{"compound": "amorphous InGaO_x (In/Ga = 2/1)", "system": "In atom (neighbours O at 2.09, 2.09, 2.28, 2.31 and 2.40 Å; H at 1.89 Å; nearest metal Ga at 2.99 Å; 1.89 Å from the defect) at interstitial H (charge -1; as H on metal; nearest metals In at 1.9 Å, In at 2.0 Å, In at 2.3 Å, Ga at 3.2 Å and In at 3.3 Å)", "method": "r²SCAN ΔSCF", "remark": "not checked against measurements; a learned potential made the glass; usually not the lowest form at this charge; without the cell's charged background, about 0.2 eV higher per unit of positive charge", "In 3d XPS binding energy shift vs. the mean over In atoms in the defect-free film [eV]": 0.02}
{"compound": "amorphous InGaO_x (In/Ga = 1/1)", "system": "In atom (neighbours O at 2.06, 2.10 and 2.10 Å; H at 1.68 Å; nearest metal Ga at 3.39 Å; 1.68 Å from the defect) at interstitial H (charge -1; as H on metal; nearest metals In at 1.7 Å, Ga at 2.7 Å, In at 2.8 Å, Ga at 2.8 Å and Ga at 3.4 Å)", "method": "LAK ΔSCF on r²SCAN geometries", "remark": "not checked against measurements; a learned potential made the glass; usually not the lowest form at this charge; without the cell's charged background, about 0.2 eV higher per unit of positive charge", "In 3d XPS binding energy shift vs. the mean over In atoms in the defect-free film [eV]": 0.34}
{"compound": "amorphous In-Ga-Zn oxide (In:Ga:Zn = 10:1:1)", "system": "In atom (neighbours O at 2.04, 2.08, 2.18, 2.24, 2.27 and 2.53 Å; nearest metal In at 3.12 Å), defect-free, quenched sample 5", "method": "LAK ΔSCF on r²SCAN geometries", "remark": "not checked against measurements; a learned potential made the glass", "In 3d XPS binding energy shift vs. the mean over In atoms in the defect-free film [eV]": -0.27}
{"compound": "amorphous In-Ga-Zn oxide (In:Ga:Zn = 4:1:1)", "system": "In atom (neighbours O at 2.12, 2.14, 2.15, 2.17 and 2.24 Å; H at 2.07 Å; nearest metal In at 3.18 Å; 2.07 Å from the defect) at an O vacancy holding two H (charge +2; as one H on metal and a hydroxyl; the missing O was bonded to 3 In; nearest metals In at 2.1 Å, In at 2.1 Å, In at 2.2 Å, In at 3.0 Å and In at 3.5 Å)", "method": "r²SCAN ΔSCF", "remark": "not checked against measurements; a learned potential made the glass; the structure isn't a minimum in HSE06; without the cell's charged background, about 0.2 eV higher per unit of positive charge", "In 3d XPS binding energy shift vs. the mean over In atoms in the defect-free film [eV]": 0.23}
{"compound": "a-InGaZnO (In:Ga:Zn = 3:2:1)", "system": "In atom (neighbours O at 2.14, 2.15, 2.17, 2.21 and 2.21 Å; H at 1.87 Å; nearest metal Ga at 3.08 Å; 1.87 Å from the defect) at an O vacancy holding one H (charge +1; as H on metal; the missing O was bonded to 2 In and 1 Ga; nearest metals In at 1.9 Å, In at 2.1 Å, Ga at 2.7 Å, Ga at 3.1 Å and Ga at 3.4 Å)", "method": "HSE06 ΔSCF on r²SCAN geometries", "remark": "not checked against measurements; a learned potential made the glass; without the cell's charged background, about 0.2 eV higher per unit of positive charge", "In 3d XPS binding energy shift vs. the mean over In atoms in the defect-free film [eV]": -0.14}
{"compound": "amorphous In-Ga-Zn oxide (In:Ga:Zn = 2:1:2)", "system": "In atom (neighbours O at 2.03, 2.07, 2.08 and 2.11 Å; nearest metal Ga at 3.32 Å; 2.54 Å from the defect) at interstitial H (charge +1; as a hydroxyl; nearest metals In at 2.5 Å, In at 2.5 Å, In at 2.7 Å, Zn at 3.0 Å and In at 3.3 Å)", "method": "LAK ΔSCF on r²SCAN geometries", "remark": "not checked against measurements; a learned potential made the glass; without the cell's charged background, about 0.2 eV higher per unit of positive charge", "In 3d XPS binding energy shift vs. the mean over In atoms in the defect-free film [eV]": 0.60}
{"compound": "amorphous InZnO_x (In/Zn = 2/1)", "system": "In atom (with a share of the trapped electrons; neighbours O at 2.19, 2.22, 2.26 and 2.27 Å; nearest metal In at 2.85 Å; 2.15 Å from the defect) at an O vacancy (charge 0; the missing O was bonded to 3 In and 1 Zn; nearest metals In at 2.0 Å, In at 2.1 Å, In at 2.5 Å, Zn at 2.8 Å and In at 3.0 Å)", "method": "LAK ΔSCF on r²SCAN geometries", "remark": "not checked against measurements; a learned potential made the glass; it may ionize in a larger cell", "In 3d XPS binding energy shift vs. the mean over In atoms in the defect-free film [eV]": -0.27}
{"compound": "model 2 of the amorphous SiO2/amorphous InGaZnO4 heterostructure", "system": "In atom (bonded to 5 O at 2.05 to 2.21 Å; 1.8 Å from the defect's centre; 1.4 Å into the amorphous InGaZnO4 from the interface) at a Ga vacancy with added H (charge -2; 1.1 Å into the amorphous InGaZnO4 from the interface) in a stack", "method": "r²SCAN ΔSCF on HSE06 geometries", "remark": "atoms' shifts narrowly missed their lab check; one small model of the interface; includes a wider rearrangement of the stack; atoms move off their sites", "In 3d core-level shift relative to the same atom in the defect-free structure [eV]": -1.44}
{"compound": "amorphous In-Ga-Zn oxide (In:Ga:Zn = 1:1:4)", "system": "In atom (with a share of the trapped electrons; neighbours O at 2.07, 2.11 and 2.19 Å; nearest metal In at 2.75 Å; 4.09 Å from the defect) at interstitial H (charge -1; as a hydroxyl; nearest metals Zn at 2.5 Å, In at 2.6 Å, Zn at 2.9 Å, In at 2.9 Å and Zn at 3.4 Å)", "method": "LAK ΔSCF on r²SCAN geometries", "remark": "not checked against measurements; a learned potential made the glass; metals trap two of the electrons, and in HSE06 such forms are almost never as stable as charge +1; includes a lasting rearrangement of the glass; without the cell's charged background, about 0.2 eV higher per unit of positive charge", "In 3d XPS binding energy shift vs. the mean over In atoms in the defect-free film [eV]": -0.11}
{"compound": "a-InGaZnO4 model prepared by cooling at 270 K/ps", "system": "In atom (with a share of the trapped electrons; neighbours O at 2.16, 2.22, 2.23 and 2.34 Å; nearest metal Zn at 2.61 Å; 1.88 Å from the defect) at an O vacancy with one H 3.6 Å away (charge -1; as H on metal; the missing O was bonded to 2 In and 1 Ga; the metals nearest to the vacant site are Zn at 1.5 Å, In at 1.9 Å, Zn at 2.1 Å, Zn at 2.6 Å and Ga at 3.0 Å)", "method": "r²SCAN ΔSCF", "remark": "not checked against measurements; a learned potential made the glass; metals trap two of the electrons, and in HSE06 such forms are almost never as stable as charge +1; includes a lasting rearrangement of the glass; without the cell's charged background, about 0.2 eV higher per unit of positive charge", "In 3d XPS binding energy shift vs. the mean over In atoms in the defect-free film [eV]": -0.10}
{"compound": "a-Al2O3/a-InGaZnO4 stack", "system": "In atom (bonded to 4 O at 2.07 to 2.25 Å; 2.3 Å from the defect's centre; 5.9 Å into the amorphous InGaZnO4 from the other interface) at an O vacancy (charge +2; 6.4 Å into the amorphous InGaZnO4 from the interface) in a stack", "method": "PBEsol ΔSCF on HSE06 geometries", "remark": "atoms' shifts narrowly missed their lab check; one small model of the interface; includes a wider rearrangement of the stack; atoms move off their sites; the defect has rebonded away from its first site", "In 3d core-level shift relative to the same atom in the defect-free structure [eV]": 0.75, "In 3d ΔBE, initial-state part (with defect minus without, same atom) [eV]": 0.82, "final-state contribution to the In 3d core-level shift relative to the same atom without the defect [eV]": -0.07}
{"compound": "amorphous In-Zn oxide (In:Zn = 5:1)", "system": "In atom (neighbours O at 2.02, 2.19, 2.28, 2.30 and 2.64 Å; H at 1.83 Å; nearest metal In at 3.17 Å; 1.83 Å from the defect) at interstitial H (charge -1; as H on metal; nearest metals In at 1.8 Å, In at 2.3 Å, In at 2.4 Å, In at 3.6 Å and In at 3.7 Å)", "method": "LAK ΔSCF on r²SCAN geometries", "remark": "not checked against measurements; a learned potential made the glass; usually not the lowest form at this charge; includes a lasting rearrangement of the glass; without the cell's charged background, about 0.2 eV higher per unit of positive charge", "In 3d XPS binding energy shift vs. the mean over In atoms in the defect-free film [eV]": 0.31}
{"compound": "a-InGaZnO (In:Ga:Zn = 3:1:2)", "system": "In atom (with a share of the trapped electrons; neighbours O at 2.12, 2.23, 2.33, 2.47 and 2.53 Å; nearest metal In at 3.02 Å; 4.18 Å from the defect) at interstitial H (charge -1; as a hydroxyl; nearest metals Zn at 2.4 Å, Zn at 2.5 Å, Ga at 2.9 Å, Ga at 3.2 Å and In at 3.3 Å)", "method": "LAK ΔSCF on r²SCAN geometries", "remark": "not checked against measurements; a learned potential made the glass; it may ionize in a larger cell; metals trap two of the electrons, and in HSE06 such forms are almost never as stable as charge +1; includes a lasting rearrangement of the glass; without the cell's charged background, about 0.2 eV higher per unit of positive charge", "In 3d XPS binding energy shift vs. the mean over In atoms in the defect-free film [eV]": -0.76}
{"compound": "amorphous InGaO_x (In/Ga = 3/1)", "system": "In atom (with a share of the trapped electrons; neighbours O at 2.13, 2.14 and 2.24 Å; nearest metal In at 2.78 Å; 1.3 Å from the defect) at an O vacancy with one H 2.3 Å away (charge -1; as H on metal; the missing O was bonded to 3 In; the metals nearest to the vacant site are In at 1.3 Å, In at 2.0 Å, In at 2.5 Å, In at 3.7 Å and In at 3.8 Å)", "method": "HSE06 ΔSCF on r²SCAN geometries", "remark": "not checked against measurements; a learned potential made the glass; the structure isn't a minimum in HSE06; it may ionize in a larger cell; metals trap two of the electrons, and in HSE06 such forms are almost never as stable as charge +1; without the cell's charged background, about 0.2 eV higher per unit of positive charge", "In 3d XPS binding energy shift vs. the mean over In atoms in the defect-free film [eV]": -0.30}
{"compound": "amorphous In-Ga-Zn oxide (In:Ga:Zn = 2:1:3)", "system": "In atom (with a share of the trapped electrons; neighbours O at 2.12, 2.37, 2.39, 2.40 and 2.50 Å; nearest metal Zn at 2.70 Å; 2.66 Å from the defect) at interstitial H (charge -1; as a hydroxyl; nearest metals Zn at 2.5 Å, Zn at 2.5 Å, In at 2.7 Å, Ga at 2.7 Å and Zn at 3.2 Å)", "method": "HSE06 ΔSCF on r²SCAN geometries", "remark": "not checked against measurements; a learned potential made the glass; it may ionize in a larger cell; metals trap two of the electrons, and in HSE06 such forms are almost never as stable as charge +1; without the cell's charged background, about 0.2 eV higher per unit of positive charge", "In 3d XPS binding energy shift vs. the mean over In atoms in the defect-free film [eV]": -0.78}
{"compound": "a-InGaZnO (In:Ga:Zn = 1:4:1)", "system": "In atom (neighbours O at 2.04, 2.15, 2.17, 2.19, 2.22 and 2.35 Å; nearest metal Ga at 2.99 Å), defect-free, quenched sample 6", "method": "HSE06 ΔSCF on r²SCAN geometries", "remark": "not checked against measurements; a learned potential made the glass", "In 3d XPS binding energy shift vs. the mean over In atoms in the defect-free film [eV]": -0.39}
{"compound": "a-HfO2/a-In3GaZn2O8 stack", "system": "In atom (bonded to 5 O at 2.09 to 2.17 Å; 2.3 Å from the defect's centre; 1.8 Å into the amorphous In3GaZn2O8 from the interface) at an O vacancy (charge +2; 0.4 Å into the amorphous HfO2 from the interface) in a stack", "method": "HSE06 ΔSCF", "remark": "atoms' shifts narrowly missed their lab check; one small model of the interface; includes a wider rearrangement of the stack; atoms move off their sites", "In 3d binding energy shift relative to the average inside the defect-free amorphous In3GaZn2O8 [eV]": 0.49}
{"compound": "a-InGaZnO (In:Ga:Zn = 2:1:1)", "system": "In atom (with a share of the trapped electrons; neighbours O at 2.12, 2.15, 2.18 and 2.29 Å; nearest metal Ga at 2.66 Å; 1.68 Å from the defect) at an O vacancy with one H 3.4 Å away (charge -1; as H on metal; the missing O was bonded to 3 In and 1 Zn; the metals nearest to the vacant site are Ga at 1.6 Å, In at 1.7 Å, In at 2.4 Å, Zn at 3.0 Å and In at 3.6 Å)", "method": "HSE06 ΔSCF on r²SCAN geometries", "remark": "not checked against measurements; a learned potential made the glass; metals trap two of the electrons, and in HSE06 such forms are almost never as stable as charge +1; without the cell's charged background, about 0.2 eV higher per unit of positive charge", "In 3d XPS binding energy shift vs. the mean over In atoms in the defect-free film [eV]": -0.56}
{"compound": "amorphous Al2O3 on amorphous In3GaZn2O8", "system": "In atom (bonded to 5 O at 2.04 to 2.48 Å; 4.1 Å from the defect's centre; 1.1 Å into the amorphous In3GaZn2O8 from the interface) at an O vacancy with added H (charge +3; 1.2 Å into the amorphous In3GaZn2O8 from the interface) in a stack", "method": "r²SCAN ΔSCF on HSE06 geometries", "remark": "atoms' shifts narrowly missed their lab check; one small model of the interface; includes a wider rearrangement of the stack; atoms move off their sites; the passivant doesn't stay bonded at the defect; a final state kept from drawing electrons into an empty level", "In 3d binding energy shift relative to the average inside the defect-free amorphous In3GaZn2O8 [eV]": 1.20}
{"compound": "amorphous InZnO_x (In/Zn = 1/3)", "system": "In atom (with a share of the trapped electrons; neighbours O at 2.20, 2.25, 2.26, 2.27 and 2.38 Å; nearest metal Zn at 2.72 Å; 2.13 Å from the defect) at an O vacancy with one H 3.5 Å away (charge -1; as H on metal; the missing O was bonded to 1 In and 3 Zn; the metals nearest to the vacant site are Zn at 1.5 Å, Zn at 2.0 Å, Zn at 2.1 Å, In at 2.1 Å and In at 3.5 Å)", "method": "HSE06 ΔSCF on r²SCAN geometries", "remark": "not checked against measurements; a learned potential made the glass; it may ionize in a larger cell; metals trap two of the electrons, and in HSE06 such forms are almost never as stable as charge +1; without the cell's charged background, about 0.2 eV higher per unit of positive charge", "In 3d XPS binding energy shift vs. the mean over In atoms in the defect-free film [eV]": -0.43}
{"compound": "a-InGaZnO (In:Ga:Zn = 1:1:2)", "system": "metal with a share of the trapped electrons at an O vacancy holding one H (charge -1; with two electrons trapped on metals)", "method": "r²SCAN ΔSCF", "remark": "not checked against measurements; a learned potential made the glass; without the cell's charged background, about 0.2 eV higher per unit of positive charge; some sites may ionize in a larger cell; some sites include a lasting rearrangement of the glass; most sites are probably less stable than at charge +1", "ΔEB(In 3d) relative to the In average in the defect-free film (mean of the 7 sites coordinated to 3 O) [eV]": -0.22, "ΔEB(In 3d) relative to the In average in the defect-free film (mean of the 12 sites coordinated to 4 O) [eV]": -0.47}
{"compound": "amorphous In-Ga-Zn oxide (In:Ga:Zn = 2:3:1)", "system": "In atom (with a share of the trapped electrons; neighbours O at 2.05, 2.13 and 2.18 Å; nearest metal Ga at 2.58 Å; 2.48 Å from the defect) at an O vacancy holding one H (charge -1; as H on metal; the missing O was bonded to 3 In; nearest metals In at 1.8 Å, In at 2.3 Å, In at 2.5 Å, Zn at 2.9 Å and Ga at 3.0 Å)", "method": "LAK ΔSCF on r²SCAN geometries", "remark": "not checked against measurements; a learned potential made the glass; metals trap two of the electrons, and in HSE06 such forms are almost never as stable as charge +1; without the cell's charged background, about 0.2 eV higher per unit of positive charge", "In 3d XPS binding energy shift vs. the mean over In atoms in the defect-free film [eV]": -0.53}